Simulation summary

With r2SCAN meta-GGA, we obtain for YPt2Sn (space group P63/mmc) a density of 12.30 g/cm³, an energy above competing phases of -30 meV/atom, a cohesive energy of 5.75 eV/atom and a states at Fermi level of 0.44 per eV per atom.
With r²SCAN+U, we obtain for AlLi4SbO6 (space group C2, #5) a density of 4.25 g/cm³ and an energy above competing phases of -10 meV/atom.
Calculations on ZrO2 (space group Pbcn) with DFT (PBE) yield a density of 5.36 g/cm³, an energy above competing phases of 29 meV/atom and a cohesive energy of 7.54 eV/atom. Experimentally, ZrO2 (phase not stated) has a density of 5.75 g/cm³ (ceramic, listed as bulk density) and a cohesive energy of 7.573 eV per atom (heats of formation).
With r²SCAN+U+rVV10, we obtain for rubidium tetrachloroferrate(III) (space group R-3m, #166) a density of 2.96 g/cm³.